DFT (r2SCAN) gives Nb<sub>12</sub>WO<sub>33</sub> (space group C2, monoclinic) (+0.5% biaxial strain in the (100) plane) a calculated minimum direct band gap of 2.621 eV. B3LYP gives Sc3AlO6 (space group R3) (at 9 GPa) a calculated minimum direct band gap of 6.688 eV. hybrid DFT (HSE06) gives Mg<sub>2</sub>BeCd<sub>3</sub>Te<sub>6</sub> (space group P3m1, trigonal) a calculated minimum direct band gap of 1.972 eV and a harmonic average of the effective mass of holes over crystal directions of 0.349 m_e. DD-RSH-CAM gives Na2AgTlF6 (space group R3) (at 7.5 GPa) a calculated minimum direct band gap of 5.601 eV. hybrid DFT (HSE06) gives CdZn5Se2Te4 (space group P3m1) (on the lattice of MgZn5Se2Te4) a calculated minimum direct band gap of 1.216 eV and a harmonic average of the effective mass of holes over crystal directions of 0.358 m_e. GLLB-SC predicts that SnSeO (space group P3<sub>1</sub>, trigonal) has a calculated minimum direct band gap of 2.603 eV. DSH gives PbGeAl2F10 (space group C2) (on the lattice of PbGeGa2F10) a calculated minimum direct band gap of 8.695 eV. M05-2X gives Ba<sub>2</sub>SnSeS<sub>6</sub> (space group Pmn2<sub>1</sub>, orthorhombic) a calculated minimum direct band gap of 3.814 eV. hybrid DFT (HSE06) predicts that KAgHgS<sub>2</sub> (space group C2/m, monoclinic) (-1.5% biaxial strain in the (010) plane) has a calculated minimum direct band gap of 1.230 eV, an energy relative to the unstrained structure of 1.332 meV per atom and an average in-plane stress (σ<sub>xx</sub> + σ<sub>yy</sub>)/2 (tensile > 0) of -0.493 GPa. HISS predicts that Mg8SeTe7 (space group Pmm2) has a calculated minimum direct band gap of 3.423 eV and a harmonic average of the effective mass of holes over crystal directions of 0.458 m_e. hybrid DFT (HSE06) gives Na2PSe4Tl (space group I-42m, No. 121) (lattice parameters set to Na2TlPS4 values) a calculated minimum direct band gap of 2.768 eV and a harmonic average of the effective mass of holes over crystal directions of 0.513 m_e. GW (G0W0@r2SCAN) gives AlSiO<sub>3</sub> (space group P-31m, trigonal) (+1.5% biaxial strain in the (0001) plane, other dimensions held) a calculated minimum direct band gap of 8.210 eV. r2SCAN0 gives C10H12N2 (space group Cc) (at 1.5 GPa) a calculated minimum direct band gap of 4.802 eV. GFN1-xTB (tight binding) gives ordered W<sub>0.5</sub>Mo<sub>0.5</sub>S<sub>0.25</sub>Se<sub>1.75</sub> (space group P3m1, trigonal) (+1% biaxial strain in the (0001) plane) (remark: doubtful: it relaxed to a cell whose proportions differ from the given one's by over 8%) a calculated minimum direct band gap of 0.516 eV. HSE06@PBE predicts that thallium lead iodide (space group Cmcm, orthorhombic) (+2.4% biaxial strain in the (001) plane) has a calculated minimum direct band gap of 2.730 eV. When unstrained TlPbI3 (Cmcm) is measured, the band gap is 2.3 eV. r2SCAN0 predicts that C8H12Se4 (space group P-1) has a calculated minimum direct band gap of 2.977 eV. MN12-SX predicts that C<sub>4</sub>H<sub>8</sub>N<sub>3</sub>O<sub>4</sub>P (space group P1, triclinic) has a calculated minimum direct band gap of 4.729 eV. r2SCAN+D3(BJ) gives AsS<sub>2</sub> (space group C2/m, monoclinic) a calculated minimum direct band gap of 1.568 eV. revPBE0 gives stannite copper zinc germanium sulfide (space group I-42m, tetragonal) (+4.5% shear strain between [001] and [100]) a calculated minimum direct band gap of 2.359 eV and a median energy of optical excitations of 7.243 eV. Experimentally, unstrained Cu2ZnGeS4 (stannite, I-42m) has a band gap of 2.25 eV (300 K, direct). evGW0@PBEsol gives carbon diselenide (space group Pa-3, cubic) (at 1.5 GPa) a calculated minimum direct band gap of 3.981 eV. HSEsol predicts that AgGa<sub>2</sub>PSe<sub>2</sub> (space group I-4m2, tetragonal) has a calculated minimum direct band gap of 1.199 eV and a median energy of optical excitations of 5.431 eV. GW (G0W0@PBE) predicts that B2PAs (space group P3m1) (+2.4% biaxial strain in the (0001) plane) has a calculated minimum direct band gap of 2.744 eV. N12-SX predicts that BaMgAg<sub>2</sub>Nb<sub>2</sub>O<sub>8</sub> (space group P-3, trigonal) has a calculated minimum direct band gap of 4.227 eV. rev-vdW-DF2 predicts that PtSCl2 (space group P-1) (+2.4% biaxial strain in the (100) plane) has a calculated minimum direct band gap of 1.711 eV.